Computed values

At the r2SCAN level, sodalite-type Sr4Al6O12Te shows a mass per unit volume of 3.33 g/cm^3, an energy above the lowest-energy combination of other phases of -14 meV atom⁻¹ and an atomisation energy per atom of 6.06 eV atom⁻¹.

At the VASP (RPBE) level, the Rh/Ir(111) slab with an applied strain of +1% shows a centre of gravity of the d band of -1.77 eV, an energy of the most favorable exchange with the second layer of -0.01 eV, an overpotential for oxygen electroreduction of 1.27 V and a η(HER) of 0.17 V.

According to r2SCAN, TbNi2As2 [P4/nmm] has a cell volume per atom of 16 A^3/atom.

According to Quantum ESPRESSO (PBE, unrelaxed), AuAl2 (C1) (Al richness: 1) has a {100} facet fraction of 2.03 %, a fractional area of the dominant facet family of 62.5 % and a mean electron work function of 4.44 eV.

At the PET-MAD level, NiRh2Sb3Te3(1 1 0) surface [Pmn21] shows a MLIP molecular adsorption energy of H2 (MLIP-relaxed structures) of -0.14 eV.

According to r2SCAN, Zr4Al3C6 [R3m] has a ΔE_f of -0.5 eV atom⁻¹.

At the r2SCAN level, ordered Hf0.5Ti0.5N [I41/amd] shows a magnetization M of 0.0 μB per atom.

At the VASP (PBEsol with hybrid band edges) level, CuAlO2 grown at 900 °C (anion share 1, Cu share 1) with Mg at a doping level of 10^17.5 cm⁻³ shows a log10 of the compensating charge concentration in cm⁻³ of 17.31 and a solute supersaturation Δμ of -0.671 eV.

According to r²SCAN+rVV10, TlOCl [C2/m] has a mass per unit volume of 7.31 g/cm^3, an energy above the lowest-energy combination of other phases of 8 meV atom⁻¹ and an atomisation energy per atom of 3.05 eV atom⁻¹.

At the r2SCAN level, a H interstitial (H_i) in ZrNiGa [P-62m] shows a single-atom hydrogen binding energy in the host of 0.58 eV, a ΔV on adding one H atom of 2.2 Å³ and a H-induced change in net cell magnetic moment (one atom added) of 0.00 Bohr magnetons.

At the r2SCAN level, Y4Te3S4 [C2/m] shows a mass per unit volume of 4.69 g/cm^3, an energy above the lowest-energy combination of other phases of 4 meV atom⁻¹ and an atomisation energy per atom of 5.17 eV atom⁻¹.

At the DFT code (PBEsol) level, Si: silicon with 2 B added and 3 Si removed, structure c658bd shows an E − E_initial of -0.21 eV.